Q: What does rev-vdW-DF2//r²SCAN+rVV10 give for the reaction [C2H2N3]* + Ru(tmm)(CO)3 → [C2H2N3]Ru(tmm)(CO)2* + CO (Ru(tmm)(CO)3 = tricarbonyl(trimethylenemethane)ruthenium) at a full inhibitor layer of 1,2,4-triazole (bound by triazole + NH2* → C2H2N3* + NH3; 3.4 per nm²), less one molecule per cell, on amorphous Si3N4 with 4.3 NH2 and 4.3 NH per nm² (1.16 nm² cell) (remark: not checked against measurements; from a constrained structure, not a true saddle; its edge-sharing tetrahedra may be unusually reactive; one patch of a glass that a learned potential made; the slab has a lower form)?
A: The transition-state energy (relative to the separated reactants) is 0.36 eV and the activation barrier (from the adsorbed state) is 1.06 eV.

Task: estimate the r²SCAN+rVV10 result for the reaction [C5H7O2]* + Ta(NMe2)5 → NMe2* + [C5H7O2]Ta(NMe2)4* (Ta(NMe2)5 = pentakis(dimethylamido)tantalum) at a full inhibitor layer of acetylacetone (enol) (bound by Hacac → C5H7O2* + ½ H2; 2.7 per nm²) on bare Cu(111) surface (1.48 nm² surface unit cell) (remark: not checked against measurements; from a constrained structure, not a true saddle).
Answer: transition-state energy (relative to the separated reactants) 0.88 eV and activation barrier (from the adsorbed state) 1.57 eV